Within DD-RSH-CAM, a substitutional platinum impurity at the cadmium site in zinc-blende cadmium(II) telluride is found to have a ZPL for capture of a valence-band hole (initial charge state -1) of 1.16 eV, a lattice relaxation energy for hole capture by the -1 charge state of 0.14 eV, a ⟨ħω⟩ (h⁺ capture, initial q = -1) of 18 meV, a lower bound on the electron–phonon coupling strength (Huang–Rhys S) for hole capture at defect charge -1 of 8.0, a classical energy barrier for hole capture by multiphonon emission at charge -1 of 1.83 eV and a luminescence peak if a centre of charge -1 captures a hole radiatively of 1.01 eV.